r2SCAN gives Sr3YV2O8 in P4mm a density of 5.35 g/cc, a signed distance to the hull of all other phases (positive above) of 18 meV per atom, an E_coh of 6.09 eV per atom and a N(EF) of 0.20 per eV per atom.
r²SCAN+U predicts that LiNiFe4O8 in C2/m has a density of 4.87 g/cc and a signed distance to the hull of all other phases (positive above) of 29 meV per atom.
PBE predicts that PbTeS11 in P1 has a density of 2.46 g/cc, a signed distance to the hull of all other phases (positive above) of 66 meV per atom and an E_coh of 3.02 eV per atom.
PBE predicts that Mg2CdP2 in P3m1 has a density of 3.65 g/cc, a signed distance to the hull of all other phases (positive above) of 41 meV per atom and an E_coh of 2.59 eV per atom.
PBE predicts that MnV2O5 in Cmcm has a density of 3.69 g/cc, a signed distance to the hull of all other phases (positive above) of 24 meV per atom and an E_coh of 5.91 eV per atom.
r²SCAN+rVV10 gives rubidium hexafluoroarsenate(V) in Fm-3m a density of 2.50 g/cc, a signed distance to the hull of all other phases (positive above) of 70 meV per atom and an E_coh of 3.78 eV per atom.
r²SCAN+U+rVV10 predicts that AgMnF5 in P-1 has a density of 4.63 g/cc, a signed distance to the hull of all other phases (positive above) of 5 meV per atom and a N(EF) of 0.27 per eV per atom.
r²SCAN+U predicts that K2CrCl6 in I4/mmm has a density of 2.49 g/cc, a signed distance to the hull of all other phases (positive above) of 52 meV per atom and a N(EF) of 0.21 per eV per atom.
PBE predicts that LiH5TeO6 in P1 has a density of 3.17 g/cc, a signed distance to the hull of all other phases (positive above) of 38 meV per atom and an E_coh of 3.73 eV per atom.
r2SCAN predicts that RbPbLu4Te4 in R-3m has a density of 7.96 g/cc, a signed distance to the hull of all other phases (positive above) of 28 meV per atom, an E_coh of 4.27 eV per atom and a N(EF) of 0.28 per eV per atom.
PBE gives PrOs2B2 in Fddd a density of 11.74 g/cc, a signed distance to the hull of all other phases (positive above) of -72 meV per atom and a N(EF) of 0.40 per eV per atom.
r2SCAN predicts that BaAlBO4 in R3c has a density of 4.20 g/cc, a signed distance to the hull of all other phases (positive above) of 24 meV per atom and an E_coh of 6.40 eV per atom.
r²SCAN+U gives CsCo2F7 in P4/mmm a density of 4.17 g/cc.
r²SCAN+rVV10 gives Cs2MoBr4 in P4/mmm a density of 4.50 g/cc, a signed distance to the hull of all other phases (positive above) of 155 meV per atom and an E_coh of 3.30 eV per atom.
r2SCAN gives Os3Ge4As3 in I4mm a density of 10.96 g/cc, a signed distance to the hull of all other phases (positive above) of 70 meV per atom, an E_coh of 4.93 eV per atom and a N(EF) of 0.01 per eV per atom.
r2SCAN predicts that CuAu7 in C2/m has a density of 17.55 g/cc, a signed distance to the hull of all other phases (positive above) of 33 meV per atom and a N(EF) of 0.28 per eV per atom.